DFT results

| Formula | Symmetry | Method | net magnetization [μB/atom] |
|---|---|---|---|
| Pd4Sn | I4/m | DFT (r2SCAN) | 0.00 |
| Ca2AlTaO6 | R-3 | DFT (r2SCAN) | 0.00 |
| rock-salt TaC | - | DFT (r2SCAN) | 0.00 |
| Cu4Al20TeS31 | P1 | r²SCAN+rVV10 | 0.00 |
| RbNi3In4 | R-3m | r²SCAN+rVV10 | 0.00 |
| CsYSe2 | R-3m | r²SCAN+rVV10 | 0.00 |
| La3VO7 | Pnma | DFT (r2SCAN) | 0.00 |
| Ti6Mo2N7 | P4/mmm | DFT (r2SCAN) | 0.00 |